First-principles data

When potassium terbium bromide (K3TbBr6) (P21/c) is calculated with r2SCAN+rVV10, the elongation of the Wulff polyhedron is 1.06, the Wulff shape flatness is 1.03, the Wulff area fraction of the main facet family is 22 %, the Wulff-averaged surface energy is 0.26 J m-2, the formation energy ΔEf for a 5 nm crystallite is -1.997 eV/atom and the Wadell sphericity of the Wulff polyhedron is 0.95.